First-principles data

Calculations on SrMnGa3 (space group Pm-3m) with PBE0-1/3 yield a largest spin moment on one atom of 3.540 μB.